According to DFT-HSE06, OSi2≡Si• centre near the SiO2 interface on Si(001) (model 3) (0.7 Å into the Si from interface 2, total charge 0, reaction: Si-H + HF → Si-F + H2) (remark: one path at one site in one model; an end point may not be fully relaxed; the products have a lower arrangement; not checked against measurements) has an energy of the final state relative to the neutral passivated site alone and HF in the gas of 0.08 eV.